Computed values

## ZrPtP2Cl2 (space group P2/m)
DFT-r2SCAN results
remark: doubtful
electronic DOS in a window of about ±0.2 eV centered on the Fermi energy: 0.241 states/eV per atom

## LaIn2N3 (space group P-3m1, trigonal)
DFT-PBE results
volume per atom: 14.8 Å³ per atom

## Ru2CoNiSi8 (space group P4mm, tetragonal)
DFT-PBE results
volume per atom: 14.1 Å³ per atom

## Y2Ga2AlInN6 (space group P1, triclinic), P1 order with 43% unlike pairs
HSE06+D3(BJ)-ATM results
remark: doubtful: it includes the strain energy of another functional's geometry
ΔE relative to the P1 ordered structure (71% unlike pairs): 0.679 meV atom⁻¹

## MoPtS4 (space group P2/m, monoclinic)
PBE+D3(BJ) results
mean Mo-site bond distance (CN = 6): 2.415 Å

## Co2Ni3Si10 (space group C2/m, monoclinic), +2% biaxial strain in the (001) plane, other dimensions held
DFT-PBE results
mean nearest-neighbor separation: 2.343 Å
shortest Ni–neighbor distance in the first coordination shell: 2.354 Å
maximum first-shell Ni–neighbour separation r_max: 2.413 Å

## Si3C5 (space group Cm, monoclinic)
GFN1-xTB (tight binding) results
remark: doubtful: it relaxed to a cell whose proportions differ from the given one's by over 8%
volume per atom: 10.7 Å³ per atom

## TiNb3Co8 (space group P-4m2, tetragonal)
PBE+rVV10L results
electronic DOS in a window of about ±0.4 eV centered on the Fermi energy: 1.563 states/eV per atom
spin polarisation near the Fermi level: -8.91 %
highest spin moment of any atom: 0.356 μB

## ordered W0.75Mo0.25Te2 (space group Pm, monoclinic), at 0.5 GPa
PBE+D3(BJ) results
volume per atom: 24.3 Å³ per atom

## m-ZrO2
DFT-PBEsol results
remark: doubtful: it includes the strain energy of another functional's geometry
formation enthalpy: -3.62 eV/atom
measured: formation enthalpy -1100.6 kJ/mol (baddeleyite)

## CsNa7Ni2O6 (space group C2/m)
DFT-r2SCAN results
highest spin moment of any atom: 1.470 μB

## FeNiB2 (space group P2/c, monoclinic)
DFT-PBEsol results
volumetric mass density: 7.298 g cm⁻³
mean nearest-neighbor separation: 1.926 Å
lattice parameter a: 4.132 Å
unit-cell parameter b: 4.126 Å
unit-cell edge length c: 7.562 Å
angle between the a and c axes of the conventional cell: 106.0 deg

## LaYAl2O6 (space group R32, rhombohedral), +1.2% uniaxial strain along [11-20]
r²SCAN+D3(BJ) results
remark: doubtful: the cells may differ in a second way, such as a distortion that only some of them made, so their differences needn't come from the stated change
electron effective mass: 0.95 mₑ

## Ga5PAs2Sb2 (space group R3m, rhombohedral)
DFT-r2SCAN results
volume per atom: 24.6 Å³ per atom

## FeC2N2Te2 (space group C2/m, monoclinic)
rev-vdW-DF2 results
volume per atom: 18.3 Å³ per atom

## Al5NP4 (space group Imm2), -1.6% uniaxial strain along [010]
GFN1-xTB (tight binding) results
energy relative to the unstrained structure: 1.699 meV atom⁻¹
σ (uniaxial, tension positive): -1.745 GPa

## HfZr4Se10 (space group R-3m)
DFT-PBE results
remark: doubtful
electronic DOS in a window of about ±0.4 eV centered on the Fermi energy: 0.352 states/eV per atom

## NaCu3OS (space group R3m, rhombohedral)
DFT-PBE results
volumetric mass density: 3.813 g cm⁻³
mean nearest-neighbor separation: 1.965 Å
lattice parameter a: 6.213 Å
unit-cell edge length c: 10.23 Å
mean Na-site bond distance (CN = 2): 2.534 Å

## BaW6O18 (space group P6mm), +3% biaxial strain in the (0001) plane
DFT-PBEsol results
remark: doubtful
energy relative to the unstrained structure: 33.62 meV atom⁻¹

## Mn4AuZn3 (space group P4/mmm, tetragonal), +0.5% uniaxial strain along [100]
DFT-PBEsol results
electronic DOS in a window of about ±0.2 eV centered on the Fermi energy: 0.609 states/eV per atom
spin polarisation near the Fermi level: -33.57 %
highest spin moment of any atom: 3.782 μB

## MnFe2PtNi8 (space group Pmmm, orthorhombic)
MACE-MPA-0 (machine-learned potential) results
wavenumber of the lowest-lying optical phonon at the Brillouin zone centre (negative if imaginary): 93.14 cm⁻¹

## CuCo2Ni (space group P4/mmm)
EAM (force field) results
volume per atom: 11.2 Å³ per atom

## YInGaN3 (space group I4mm, tetragonal)
SevenNet-l3i5 (machine-learned potential) results
volume per atom: 12.9 Å³ per atom

## ordered MnSe0.5Te0.5 (space group P-6m2, hexagonal), -0.5% biaxial strain in the (11-20) plane
DFT (LDA) results
average vF: 3.302 10⁵ m/s
highest spin moment of any atom: 4.131 μB
energy relative to the unstrained structure: 0.411 meV atom⁻¹
mean biaxial stress (tension positive): -0.592 GPa